According to DFT (r2SCAN), an In atom (bonded to 6 O; 2.63 Å from the defect) at interstitial H (charge +1; as a hydroxyl; nearest metals In at 2.5 Å, In at 2.6 Å, In at 2.7 Å, In at 2.8 Å and In at 3.2 Å) in amorphous In-Zn-O with In:Zn = 5:1 (remark: not checked against measurements; a learned potential made the glass; without the cell's charged background, about 0.2 eV higher per unit of positive charge; with the core hole its sign may differ) has an In 1s binding energy shift without final-state effects, relative to the In average in the defect-free film of 0.11 eV and an In 1s BE shift (initial state only, same atom, defective minus pristine) of 0.13 eV.